Calculated properties

formula & system & method & remark & result \\
\hline
N vacancy near the interface of Al0.25Ga0.75N strained in-plane to the GaN(0001) lattice & 4.2 Å into the GaN from interface 1, the Ga face, (0001), of GaN against Al0.25Ga0.75N, total charge +2, reaction: H in the N vacancy → the vacancy + H on a nearby anion & r2SCAN & one path at one site in one model; the products have a lower arrangement; not checked against measurements & energy of the transition state relative to the final state 0.77 eV; energy of the final state relative to the initial state 1.53 eV \\
normal Si-Si linkage near the interface of Si-lattice-matched strained Si0.5Ge0.5(001) with SiO2 & 1.6 Å into the Si0.5Ge0.5 from interface 1, total charge 0, reaction: Si-Si + NH3 → Si-NH2 + H-Si & HISS & one path at one site in one model; the bonds that change differ from those named; an end point may not be fully relaxed; not checked against measurements & energy of the transition state relative to the final state 1.91 eV \\
Al2O3(0001) (α phase) with a hydroxylated surface of 5.1 terminal and 5.1 bridging OH per square nanometre & etch step *Al + *OH + HCl(g) → *Al-Cl + H2O(g) (HCl turning OH into H2O), in-plane cell area of 1.37 nm² & rev-vdW-DF2//r²SCAN+rVV10 & not checked against measurements; a barrierless path may exist; a higher saddle may lie on the way; the saddle covers only a later part of the step; the saddle covers only part of the step & ΔE‡_rev (adsorbed products → TS) 0.40 eV \\
otherwise H-covered 3C-SiC(001)-2×1 & reaction AlCl3(g) → AlCl2* + Cl* (dissociative adsorption) at the two atoms of one dimer (bare Si and bare Si), 1.52 nm² cell & rev-vdW-DF2//r²SCAN+rVV10 & r2SCAN+rVV10 missed its lab check on barriers; a higher saddle may lie on the way; the saddle covers only a later part of the step; the saddle covers only part of the step & ΔE‡_rev 0.10 eV \\